Calculated properties

Q: What does optB88-vdW give for WVSeTe3 (P3m1) (remark: doubtful: it includes the strain energy of another functional's geometry)?
A: The formation energy is -0.24 eV per atom.

Task: estimate the rSCAN result for Pb5Sn2Si (P3m1).
Answer: formation energy 0.26 eV per atom

Q: What does WC give for AlTi3Si (Pm-3m)?
A: The formation energy is 0.13 eV per atom.

Q: What does PBE+D3(BJ) give for TiHf3S8 (P2/m)?
A: The formation energy is -1.62 eV per atom.